r2SCAN meta-GGA predicts that intermetallic Cs3NaPb4 [Cmcm] has a vibrational frequency with the highest IR intensity of 186 cm⁻¹, an absolute infrared intensity of the most intense band of 113 km/mol, a total infrared absorption intensity of 385 km/mol and a highest polar LO phonon frequency of 191 cm⁻¹.
r2SCAN meta-GGA gives Pb2ZrTiO6 (lead zirconium titanium oxide) [I4mm] a vibrational frequency with the highest IR intensity of 208 cm⁻¹, an absolute infrared intensity of the most intense band of 5029 km/mol, a total infrared absorption intensity of 15369 km/mol and a highest polar LO phonon frequency of 809 cm⁻¹.
r2SCAN meta-GGA predicts that Hf3ZrO8 (hafnium zirconium oxide) [P1] has a vibrational frequency with the highest IR intensity of 393 cm⁻¹, an absolute infrared intensity of the most intense band of 2238 km/mol, a total infrared absorption intensity of 13081 km/mol and a highest polar LO phonon frequency of 790 cm⁻¹.
r2SCAN meta-GGA gives Ag2ZnF8 [P21/c] a vibrational frequency with the highest IR intensity of 549 cm⁻¹, an absolute infrared intensity of the most intense band of 872 km/mol, a total infrared absorption intensity of 2199 km/mol and a highest polar LO phonon frequency of 625 cm⁻¹.
r²SCAN+rVV10 and r²SCAN gives SrCa2Se3 (strontium calcium selenide) [P-3m1] a vibrational frequency with the highest IR intensity of 176 cm⁻¹, an absolute infrared intensity of the most intense band of 974 km/mol, a total infrared absorption intensity of 1583 km/mol and a highest polar LO phonon frequency of 259 cm⁻¹.
r²SCAN+rVV10 and r²SCAN gives Cd3BeTe4 (cadmium beryllium telluride) [I-42m] a vibrational frequency with the highest IR intensity of 404 cm⁻¹, an absolute infrared intensity of the most intense band of 687 km/mol, a total infrared absorption intensity of 1619 km/mol and a highest polar LO phonon frequency of 429 cm⁻¹.
r²SCAN+U and HSE06 gives Ba2Ni(BO3)2 [C2/m] a vibrational frequency with the highest IR intensity of 1197 cm⁻¹, an absolute infrared intensity of the most intense band of 2804 km/mol, a total infrared absorption intensity of 8496 km/mol and a highest polar LO phonon frequency of 1329 cm⁻¹.
PBEsol+U gives BaFeF4 [Cmc21] a vibrational frequency with the highest IR intensity of 209 cm⁻¹, an absolute infrared intensity of the most intense band of 303 km/mol, a total infrared absorption intensity of 1426 km/mol and a highest polar LO phonon frequency of 501 cm⁻¹.